With r2SCAN+rVV10, we obtain for S(001) [Pnnm] a surface formation energy of 0.14 J/m^2.

With DFT-r2SCAN, we obtain for SrCaAu2As2 [Pnnm] a modulus of rigidity of 34 GPa and a Young's modulus of elasticity of 86 GPa.

When YAlO3 (Pnma) is measured, the bulk modulus is 200.4 GPa. With DFT-HSE06, we obtain for YAlO3 [Pnma] a B (HSE06) of 210 GPa, a G_HSE06 of 125 GPa and a modulus of elasticity (HSE06) of 314 GPa.

Calculations on Nb2O3 [R-3] with DFT-r2SCAN yield a ρ_calc of 5.69 g/cc and a cohesion energy of 6.86 eV/atom.

Calculations on LaMn4Sb12 [Im-3] with DFT-r2SCAN yield a modulus of rigidity of 30 GPa and a Young's modulus of elasticity of 74 GPa.

With r2SCAN+U, we obtain for CuMgFeO3 [Cm] a site magnetic moment (max.) of 3.91 Bohr magnetons, a magnetization of 0.00 T and an energy of the lowest non-ferromagnetic order relative to the ferromagnetic state of -40 meV per magnetic atom.

With r2SCAN+rVV10, we obtain for ScAlP2 [P4/nmm] a net magnetic moment μ of 0.00 μB per atom.

With r2SCAN+rVV10, we obtain for GaAlS3 [C2/m] (non-spin-polarized) a formation enthalpy of -0.96 eV/atom.

With r2SCAN+U, we obtain for MnF4 [I4_1md] a cell volume per atom of 11.4 Å3/atom.

Calculations on CuHfSnO5 [P2_1/c] with r2SCAN+rVV10 yield a computed minimum vertical gap between the valence and conduction bands of 1.22 eV.

Calculations on WAl2As4 [Pmn21] with r2SCAN+rVV10 yield a cell volume per atom of 21.3 Å3/atom.

With DFT-r2SCAN, we obtain for Na2W4O13 [P-1] a ρ_calc of 5.96 g/cc, an energy above the lowest-energy combination of other phases of 71 meV/atom and a cohesion energy of 5.98 eV/atom.